DFT results

| crystal | system | method | remark | system potential energy measured from that of the unperturbed target and the free projectile [eV] |
|---|---|---|---|---|
| clean Si(100) surface with the p(2×2) buckled-dimer reconstruction | one impact of a neutral 50 eV Ne atom, incidence along the surface normal, lateral distance 1.79 Å to an Si at the top and 0.84 Å to an Si 1.4 Å below the top, slab temperature 0 K, at peak projectile force | r²SCAN | not checked against measurements; one trajectory, not a mean | 14.59 |
| fluorinated monoclinic HfO2(-111), with 18.3 F per nm², after adding 6.1 HF per nm² | one impact of a neutral 50 eV Ar atom, normal incidence, impact line 1.12 Å from a H atom 2.2 Å below the top and 0.58 Å from an O atom 2.9 Å below the top, slab at 0 K, at peak force on the projectile | r²SCAN | not checked against measurements; one trajectory, not a mean | 16.33 |
| bare (110) face of Mo | one impact of a neutral 50 eV Ar atom, at peak projectile force in an impact at 55° to the surface normal on a slab at 0 K, incoming line at perpendicular distances of 1.28 and 1.59 Å from two uppermost Mo atoms | r²SCAN | not checked against measurements; one trajectory, not a mean | 12.45 |
| α-cristobalite SiO$_{2}$(101) slab terminated by 2.4 OSiMe3 per nm² and 2.4 OH per nm² | one impact of a neutral 50 eV Ar atom, incident along the normal, on a line that passes 1.79 Å from H 0.4 Å above the top and 1.19 Å from H 0.1 Å below the top, slab at 0 K, at the moment of the greatest force on the projectile | RPBE on r2SCAN geometries | not checked against measurements; one trajectory, not a mean | 25.42 |
| F-bearing amorphous Al$_{2}$O$_{3}$, rearranged | one impact of a neutral 25 eV Ar atom, normal incidence, aimed at a point 0.1 Å from the middle of the widest gap between the top atoms, trajectory passing 0.39 Å from Al 1.4 Å below the top and 1.55 Å from O 0.9 Å below the top, slab at 0 K, at peak force on the projectile | RPBE on r2SCAN geometries | not checked against measurements; one trajectory, not a mean; a learned potential made the glass | 14.27 |
| uncovered GaN(10$\bar{1}$0) substrate | one impact of a neutral 15 eV Ar atom, incident along the normal, aimed at a point 0.1 Å from the middle of the widest gap between the top atoms, on a line that passes 1.64 Å from N at the top and 1.73 Å from Ga 0.3 Å below the top, slab at 0 K, at the moment of the greatest force on the projectile | RPBE on r2SCAN geometries | not checked against measurements; one trajectory, not a mean | 10.91 |
| uncovered TiN(100) substrate | one impact of a neutral 5 eV Cl atom, perpendicular impact, aimed 1.08 Å laterally from a surface N at the very top and 1.12 Å from a Ti atom 0.2 Å beneath the top, 0 K slab, at the instant of greatest force on the projectile | r2SCAN+rVV10 on r2SCAN geometries | not checked against measurements; one trajectory, not a mean | 2.42 |
| bare (111) face of Cu | one impact of a neutral 50 eV Ar atom, 0° incidence along the surface normal, b = 1.39 Å and b = 1.43 Å for two top-layer Cu atoms, T$_{s}$ = 0 K, when the projectile feels the largest force | PBEsol on r2SCAN geometries | not checked against measurements; one trajectory, not a mean | 20.81 |
| β-Si$_{3}$N$_{4}$(0001) with 6.0 NH$_{2}$/nm² and 6.0 NH/nm² after substituting F for 4.0 NH$_{2}$/nm² | one impact of a neutral 50 eV Ar atom, normal incidence, impact line 1.43 Å from a F atom 0.2 Å below the top and 1.64 Å from a H atom 0.8 Å below the top, slab at 0 K, at peak force on the projectile | r²SCAN | not checked against measurements; one trajectory, not a mean | 20.60 |
| freely suspended single-layer graphene | one impact of a neutral 15 eV Ar atom, incident along the normal, aimed at a point 0.1 Å from the highest C atom, on a line that passes 0.10 Å from C at the top and 1.36 Å from C at the top, slab at 0 K, at the moment of the greatest force on the projectile | PBEsol on r2SCAN geometries | not checked against measurements; one trajectory, not a mean | 7.78 |
| clean Si$_{0.5}$Ge$_{0.5}$(100)-p(2×2) surface with buckled dimers | one impact of a neutral 50 eV Ar atom, 0° incidence, aimed 0.1 Å from the midpoint of the widest opening between the uppermost atoms, line of flight 0.51 Å from a Ge atom lying 2.9 Å beneath the top and 1.52 Å from another Ge atom lying 4.3 Å beneath the top, T$_{slab}$ = 0 K, at the force maximum on the projectile | RPBE on r2SCAN geometries | not checked against measurements; one trajectory, not a mean | 29.38 |
| bare (110) face of W | one impact of a neutral 75 eV Ar atom, incidence along the surface normal, lateral distance 0.87 Å to an W at the top and 0.84 Å to an W 2.1 Å below the top, slab temperature 0 K, at peak projectile force | r2SCAN+rVV10 on r2SCAN geometries | not checked against measurements; one trajectory, not a mean | 39.70 |